[r2SCAN] cubic PZT 50/50 in No. 225: energy of formation = -2.60 eV/atom
[LDA] hexagonal nickel indium titanium oxide NiIn2TiO6 in No. 187: energy of formation = -2.10 eV/atom
[LAK] orthorhombic Co-Au-Sn compound CoAuSn8 in No. 21 (remark: doubtful: it includes the strain energy of another functional's geometry): energy of formation = 0.27 eV/atom
[PBE] hexagonal Er-Co-Ga compound Er8CoGa3 in No. 186: energy of formation = -0.42 eV/atom
[LDA] Cd2Br3I in P-6m2: energy of formation = -0.82 eV/atom
[PBE] trigonal mercury zinc selenide Hg3ZnSe4 in No. 156 (remark: doubtful: it includes the strain energy of another functional's geometry): energy of formation = -0.32 eV/atom
[PBE+D3(BJ)] trigonal zirconium tin telluride ZrSnTe4 in No. 164: energy of formation = -0.48 eV/atom
[r2SCAN+rVV10] tetragonal sodium palladium iodide Na2PdI6 in No. 139: energy of formation = -0.88 eV/atom
[r2SCAN] W7Mo in P-4m2 (remark: doubtful: it includes the strain energy of another functional's geometry): energy of formation = 0.11 eV/atom
[PET-OMAD-S (machine-learned potential)] hexagonal titanium germanide TiGe in No. 194, started as wurtzite: energy of formation = -0.12 eV/atom
[PBE] cubic perovskite cesium tin fluoride (remark: doubtful: it includes the strain energy of another functional's geometry): energy of formation = -2.43 eV/atom
[PBE] rhombohedral lutetium nickel arsenide Lu4Ni9As5 in No. 166: energy of formation = -0.56 eV/atom
[PBEsol] monoclinic Pt-Ni-Ru compound PtNiRu2 in No. 12: energy of formation = 0.10 eV/atom
[SevenNet-0 (machine-learned potential)] trigonal hafnium zirconium nitride HfZrN2 in No. 164: energy of formation = -1.72 eV/atom
[WC] In4PbTe3 in I4/mcm (remark: doubtful: it includes the strain energy of another functional's geometry): energy of formation = -0.19 eV/atom
[LDA] trigonal hafnium tin platinum selenide Hf2Sn2PtSe10 in No. 156: energy of formation = -0.74 eV/atom
[r2SCAN] tetragonal Fe-Pt-Ni compound Fe9Pt2Ni in No. 123 (remark: doubtful: it includes the strain energy of another functional's geometry): energy of formation = -0.13 eV/atom
[PBE+D3(BJ)] monoclinic AlB5N3Sb3 in No. 5: energy of formation = 0.18 eV/atom
[rev-vdW-DF2] SnGeSSe in Pmn21: energy of formation = -0.42 eV/atom
[WC] iron(II) bromide, sheet (remark: doubtful: it includes the strain energy of another functional's geometry): energy of formation = -0.54 eV/atom
[optB88-vdW] cubic Ca-Au-Cd compound CaAu2Cd in No. 225: energy of formation = -0.64 eV/atom
[PBE+U] EuSm2S4 in I-42d: energy of formation = -2.37 eV/atom
[PET-MAD-S 1.6+D3(BJ) (machine-learned potential)] TlGaSeTe in P-6m2: energy of formation = -0.36 eV/atom
[SCAN] orthorhombic tungsten molybdenum telluride WMo3Te8 in No. 25 (remark: doubtful: it includes the strain energy of another functional's geometry): energy of formation = -0.18 eV/atom